Simulation summary

formula  space group  case  theory  mean Fermi velocity v<sub>F</sub> [×10⁵ m/s]
L12 LaPd3  Pm-3m  r2SCAN structure  LAK  8.30